Computed values

Calculations on Ru(O)H → RuH + O (gas phase) with B2GP-PLYP-D3(BJ)//ωB97X-D3(BJ) (remark: not checked against measurements) yield a bond dissociation energy at 0 K of 5.11 eV.
Calculations on the asymmetric 48° (-1 1 0 2)/(-1 1 0 0) grain boundary in hcp Ru with r²SCAN yield a radius of the largest interstitial hole, to the nearest nucleus of 2.07 Å.
With rev-vdW-DF2 with HSE06 band edges, we obtain for a ruthenium atom occupying a hafnium lattice site in monoclinic hafnium dioxide in P21/c (μi = μi(pure element) for every species) (remark: not checked against measurements) a formation energy with Fermi level in mid gap of 9.21 eV and a most stable charge with Fermi level in mid gap of -1 e.
With r2SCAN+rVV10, we obtain for wurtzite GaN with Mg on 8.33% of the cation sites and Si on 8.33% of the cation sites ((0001) film at 0% biaxial strain, one quasi-random Ga40Mg4Si4N48 cell, single domain) (remark: not checked against measurements) a piezoelectric constant e33 of 0.81 C/m², a piezoelectric constant e31 of -0.45 C/m², a piezoelectric constant e15 of -0.31 C/m² and a piezoelectric constant e31,f of a clamped film of -0.66 C/m².